Simulation summary

formula  functional  remark  log₁₀ of the forward rate constant kf (s⁻¹) at 200 °C  log₁₀ of the forward rate constant kf (s⁻¹) at 300 °C  log₁₀ of the forward rate constant kf (s⁻¹) at 400 °C  lg(k_rev/s⁻¹) at 300 °C, site-normalised, unit coverages  log10 of the reactive uptake coefficient per gas-surface collision at T = 300 °C
surface reaction SiH₂Br₂_ads → SiHBr₂_ads + H_ads on single-crystal Mo(111)  harmonic transition-state theory on rev-vdW-DF2  this method missed its lab check on barriers; it probably has a faster way to split; the saddle is mainly another motion than the bond's breaking; further bonds break past the saddle  12.6  12.7  12.7  -7.3  0.0
surface reaction NHNH_ads → NHN_ads + H_ads on single-crystal Ru(101̄5)  harmonic transition-state theory on optB88-vdW//rev-vdW-DF2  the same calculation in rev-vdW-DF2 missed its lab check on barriers  4.3  5.9  7.1  0.3  0.0